First-principles data

* tetragonal Mo2MnB2 (space group P4/mbm, #127): r2SCAN D_calc 8.36 g/cc, E_compound − E_competing phases -64 meV per atom, cohesive energy (E_coh) 5.87 eV atom⁻¹, density of states at the Fermi level 0.33 per eV per atom
* rhombohedral La2Ni7 (space group R-3m, #166): r2SCAN D_calc 8.66 g/cc, E_compound − E_competing phases -1 meV per atom, cohesive energy (E_coh) 4.75 eV atom⁻¹, density of states at the Fermi level 0.66 per eV per atom; vs experiment: La2Ni7 (Ce2Ni7 type, P63/mmc): density 8.345 g/cm³ (single crystal, 293 K, X-ray density, single-crystal X-ray diffraction)
* chalcopyrite CdSnSb2: r2SCAN+rVV10 D_calc 5.73 g/cc, E_compound − E_competing phases -5 meV per atom, cohesive energy (E_coh) 2.65 eV atom⁻¹, density of states at the Fermi level 0.00 per eV per atom
* rhombohedral NbVF6 (space group R-3, #148): r2SCAN+rVV10 D_calc 4.02 g/cc, E_compound − E_competing phases 14 meV per atom, cohesive energy (E_coh) 5.31 eV atom⁻¹
* tetragonal Sc4Mn4Si7 (space group I4/mmm, #139), spin-unpolarized: r2SCAN D_calc 4.63 g/cc, cohesive energy (E_coh) 4.65 eV atom⁻¹, density of states at the Fermi level 0.597 per eV per atom; vs experiment: Sc4Mn4Si7 (Zr4Co4Ge7 type, I4/mmm): density 4.44 g/cm³ (X-ray density, X-ray diffraction)
* tetragonal LiBaN (space group P42/mmc, #131): r2SCAN D_calc 4.25 g/cc, E_compound − E_competing phases 55 meV per atom, cohesive energy (E_coh) 3.29 eV atom⁻¹
* tetragonal NbV2P (space group P42/n, #86): r2SCAN D_calc 6.65 g/cc, E_compound − E_competing phases 96 meV per atom, cohesive energy (E_coh) 5.46 eV atom⁻¹, density of states at the Fermi level 0.60 per eV per atom
* orthorhombic W2CoB2 (space group Immm, #71): PBEsol D_calc 14.76 g/cc, E_compound − E_competing phases -18 meV per atom, density of states at the Fermi level 0.47 per eV per atom
* trigonal Cu2MgSe2 (space group P-3m1, #164): r2SCAN D_calc 5.78 g/cc, cohesive energy (E_coh) 3.52 eV atom⁻¹
* monoclinic Sb2TeSe2 (space group C2/m, #12): rev-vdW-DF2 D_calc 5.97 g/cc, E_compound − E_competing phases 16 meV per atom
* tetragonal CuGaSnS4 (space group I-4, #82): r2SCAN D_calc 4.10 g/cc, E_compound − E_competing phases 32 meV per atom, cohesive energy (E_coh) 3.70 eV atom⁻¹
* triclinic Er2Zn(SeO4)2(TeO3)2 (space group P-1, #2): r2SCAN+U D_calc 5.89 g/cc, E_compound − E_competing phases 37 meV per atom
* orthorhombic distrontium silicide: r2SCAN D_calc 3.37 g/cc, E_compound − E_competing phases -35 meV per atom, cohesive energy (E_coh) 3.22 eV atom⁻¹
* monoclinic Mg2Cd2TeSe3 (space group C2, #5): r2SCAN+rVV10 D_calc 4.61 g/cc, E_compound − E_competing phases 47 meV per atom, cohesive energy (E_coh) 3.10 eV atom⁻¹
* InPO4·H2O (space group P-1): r2SCAN+rVV10 D_calc 4.17 g/cc, E_compound − E_competing phases -8 meV per atom, cohesive energy (E_coh) 4.70 eV atom⁻¹; vs experiment: density 4.088 g/cm³ (triclinic, calculated from X-ray cell)
* tetragonal TbRh2Ge2 (space group I4/mmm, #139): r2SCAN D_calc 9.73 g/cc, E_compound − E_competing phases -42 meV per atom, density of states at the Fermi level 0.49 per eV per atom
* BaGe6N8 (space group Imm2): r2SCAN D_calc 5.48 g/cc, E_compound − E_competing phases -31 meV per atom, cohesive energy (E_coh) 4.60 eV atom⁻¹
* Ti5In4Al (space group P4/mmm): r2SCAN D_calc 6.50 g/cc, E_compound − E_competing phases 5 meV per atom, cohesive energy (E_coh) 3.96 eV atom⁻¹, density of states at the Fermi level 0.59 per eV per atom
* rhombohedral KScO2 (space group R-3m, #166): r2SCAN D_calc 3.53 g/cc, E_compound − E_competing phases -108 meV per atom, cohesive energy (E_coh) 5.66 eV atom⁻¹; vs experiment: density 3.46 g/cm³ (α-NaFeO2 type, powder)
* tetragonal V2B (space group I4/mcm, #140): r2SCAN D_calc 6.00 g/cc, E_compound − E_competing phases 55 meV per atom, cohesive energy (E_coh) 5.79 eV atom⁻¹, density of states at the Fermi level 0.58 per eV per atom
* monoclinic MnIr5 (space group C2/m, #12): r2SCAN D_calc 20.03 g/cc, E_compound − E_competing phases 31 meV per atom, cohesive energy (E_coh) 6.62 eV atom⁻¹, density of states at the Fermi level 0.86 per eV per atom
* NbV3O8 (space group P2/m): r2SCAN+U D_calc 4.92 g/cc, E_compound − E_competing phases 7 meV per atom
* monoclinic Ni2CrS4 (space group Cm, #8): r2SCAN D_calc 4.55 g/cc, E_compound − E_competing phases 64 meV per atom, cohesive energy (E_coh) 4.14 eV atom⁻¹, density of states at the Fermi level 0.29 per eV per atom
* orthorhombic K2Cu(CO3)2 (space group Fdd2, #43): r2SCAN D_calc 2.82 g/cc, E_compound − E_competing phases -45 meV per atom, cohesive energy (E_coh) 5.06 eV atom⁻¹; vs experiment: density 2.79 g/cm³ (single crystal)
* trirutile V2WO6: r2SCAN+rVV10 D_calc 6.75 g/cc, E_compound − E_competing phases -24 meV per atom, cohesive energy (E_coh) 6.52 eV atom⁻¹; vs experiment: density 6560 kg/m³
* BaSbF5 (space group Pbcm): r2SCAN D_calc 4.79 g/cc, E_compound − E_competing phases -64 meV per atom, cohesive energy (E_coh) 4.56 eV atom⁻¹
* tetragonal Fe2Pt (space group I4/mmm, #139): r2SCAN D_calc 12.65 g/cc, E_compound − E_competing phases 65 meV per atom, cohesive energy (E_coh) 5.19 eV atom⁻¹, density of states at the Fermi level 0.62 per eV per atom
* YNiP2 (space group Pnma), no spin: r2SCAN D_calc 5.26 g/cc, cohesive energy (E_coh) 4.97 eV atom⁻¹, density of states at the Fermi level 0.738 per eV per atom
* monoclinic HgZn2Se3 (space group Cc, #9): r2SCAN D_calc 6.37 g/cc, E_compound − E_competing phases 11 meV per atom, cohesive energy (E_coh) 2.47 eV atom⁻¹
* monoclinic AgIn3Sb2Te2 (space group C2, #5): r2SCAN+rVV10 D_calc 5.77 g/cc, E_compound − E_competing phases 33 meV per atom, cohesive energy (E_coh) 2.93 eV atom⁻¹
* trigonal Y3C2 (space group P-3m1, #164): optB86b-vdW D_calc 4.71 g/cc, E_compound − E_competing phases 10 meV per atom, density of states at the Fermi level 0.45 per eV per atom
* tetragonal SrGe3 (space group I4/mmm, #139): r2SCAN D_calc 5.57 g/cc, E_compound − E_competing phases 144 meV per atom, cohesive energy (E_coh) 3.64 eV atom⁻¹, density of states at the Fermi level 0.38 per eV per atom